DFT results

tetragonal MnCuSb (No. 119), neutral antisite copper on the antimony sublattice, relative to the pure elements, supercell of 24 atoms by PET-OMat-S (machine-learned potential) (remark: doubtful) → E_f 0.90 eV
tetragonal Mn2CsP2 (No. 139), neutral manganese monovacancy, relative to the pure elements, supercell of 25 atoms by PET-OMat-S (machine-learned potential) → E_f 1.57 eV
C14 Al2Hf, neutral hafnium monovacancy, Hf-rich case, periodic cell with 36 atoms by LAK (remark: doubtful: it includes the strain energy of another functional's geometry) → E_f 3.02 eV
CdGa2GeN4 (I-4), neutral Ga vacancy (site 1 of 2), 32-atom cell, from the pure elements by DFT (PBEsol) → E_f 6.95 eV
Ge4Si (C2/m), neutral Ge vacancy (site 2 of 4), 30-atom cell, Ge-rich by DFT (PBEsol) → E_f 2.56 eV
tetragonal MgSb2O6 (magnesium antimonate) (No. 136), neutral native oxygen interstitial, relative to the pure elements, supercell of 36 atoms by DFT (PBEsol) → E_f 2.13 eV
orthorhombic TiKO3 (No. 25), neutral hydrogen in an interstitial position, relative to the pure elements, supercell of 30 atoms by PET-OMAD-S (machine-learned potential) → E_f -2.43 eV
IrPt (R-3m), neutral Pt-on-Ir antisite, 32-atom cell, Ir-rich by DFT (r2SCAN) (remark: doubtful) → E_f -0.30 eV
tetragonal TaRb3O8 (No. 121), neutral rubidium monovacancy (8-fold site), relative to the pure elements, supercell of 24 atoms by DFT (LDA) → E_f 4.39 eV
C54 Al2Ru, neutral antisite aluminum on the ruthenium sublattice, Ru-rich case, periodic cell with 24 atoms by DFT (PBEsol) → E_f 4.86 eV
trigonal ordered InAs0.5Sb0.5 (No. 156), neutral antisite antimony on the indium sublattice (next to 1 As and 3 Sb), relative to the pure elements, supercell of 36 atoms by MACE-MPA-0+D3(BJ) (machine-learned potential) → E_f 1.08 eV
pseudobrookite magnesium dititanate, neutral oxygen monovacancy (next to 2 Mg and 2 Ti), relative to the pure elements, supercell of 48 atoms by DFT (PBE) → E_f 5.60 eV
monoclinic ordered Sn0.1Si0.4Ge0.5 (No. 8), neutral germanium monovacancy (next to 4 Si), relative to the pure elements, supercell of 30 atoms by DFT (r2SCAN) (remark: doubtful: it includes the strain energy of another functional's geometry) → E_f 2.30 eV
tetragonal Ba4KSb3O (No. 140), neutral native oxygen interstitial, relative to the pure elements, supercell of 36 atoms by DFT (PBE) → E_f -2.26 eV
orthorhombic Zn4SSeTe2 (No. 38), neutral selenium monovacancy, relative to the pure elements, supercell of 32 atoms by DFT (LDA) (remark: doubtful: it includes the strain energy of another functional's geometry) → E_f 3.69 eV
tetragonal AlRhRu (No. 107), neutral ruthenium monovacancy, relative to the pure elements, supercell of 27 atoms by DFT (PBE) → E_f 0.67 eV